Zn2SnO4 (P4122) with 6.25% of the Zn sites occupied by Hf (1.5×10²¹ cm⁻³), uncharged dopants in a regular array, each next to 6 oxygen atoms, r2SCAN lattice as before doping, point symmetry 2 at the dopant, SOC ignored by TASK on r²SCAN geometries (remark: not checked against measurements; another form is close in energy, and other methods may prefer it) → centre of the Hf d level in the conduction band measured from the top of the valence band 6.25 eV, onset of the Hf d band within the conduction band, measured from the valence band top 5.43 eV, upper edge of the hafnium d resonance in the conduction band with respect to the valence-band maximum 6.83 eV, occupancy of the Hf d level in the conduction band 0.0 %, fraction of the conduction-band Hf d level localized on Hf 37 %